Computed values

MgY₂HfO₆ (No. 146)
functional: hybrid DFT (HSE06)
volume: 12.7 Å³/atom

YTeH (P-6m2), -3.6% uniaxial strain along [0001], other dimensions held
functional: DFT (PBEsol)
strain energy: 12.77 meV/atom
uniaxial stress (+ tensile, − compressive): -6.139 GPa

K₂TiH₆ (No. 189)
functional: DFT (PBEsol)
min. optical phonon freq. at Γ (imag. as negative): 88.21 cm⁻¹
mean clamped-ion dielectric constant: 4.327
directionally averaged long-wavelength refractive index: 2.080
optical birefringence (extraordinary minus ordinary): 0.355

Sc₃Zr₂TiCo₆ (No. 65)
functional: PET-OMat-S (machine-learned potential)
min. optical phonon freq. at Γ (imag. as negative): 102.3 cm⁻¹

Hg₄SSe₂Te (No. 25)
functional: PET-OMAD-S (machine-learned potential)
remark: without LO-TO splitting
highest phonon wavenumber at q = 0 (without LO–TO splitting): 218 cm⁻¹

Rb2PdF2IBr (Pm)
functional: DFT (PBEsol)
volume: 28.2 Å³/atom

AgInSeTe (No. 9)
functional: DFT (PBEsol)
Debye temperature derived from elastic moduli: 166.9 K

Ga₅PBi₂Sb₂ (No. 160)
functional: PET-OMAD-S (machine-learned potential)
min. optical phonon freq. at Γ (imag. as negative): 24.57 cm⁻¹

Zr2AgAuZn2 (P-6m2), at 2.5 GPa
functional: hybrid DFT (HSE06)
min. optical phonon freq. at Γ (imag. as negative): 81.28 cm⁻¹

Hf3ZrCN3 (Pm-3m)
functional: MACE-MPA-0 (machine-learned potential)
volume: 11.9 Å³/atom

Ba2Ga3Si (Amm2)
functional: DFT (PBEsol)
density of electronic states g(E) within roughly 0.4 eV on either side of the Fermi level: 0.607 states/eV per atom

Zn₃AsCl₃ (No. 6)
functional: PET-OMAD-S (machine-learned potential)
Hill shear modulus: 12.48 GPa
E_VRH: 32.54 GPa
νH: 0.304
vL (polycrystal): 3.522 km s⁻¹
speed of sound (shear waves, polycrystal): 1.868 km s⁻¹
Debye temperature derived from elastic moduli: 212.5 K